CuO3Y [Pm-3m] by TPSS => D(E) averaged from about 0.2 eV below to about 0.2 eV above EF 0.205 states/eV per atom
BaMnAs [P4/nmm] by r2SCAN+D3(BJ) => magnetic moment 0.94 μ_B/atom
Lu2SSe2 [Immm], -2% uniaxial strain along [001] by r2SCAN meta-GGA => calculated lowest direct bandgap 1.847 eV
Co9B2Ge4 [I-42m], +4.5% uniaxial strain along [001] by BEEF-vdW => magnetic moment 0.37 μ_B/atom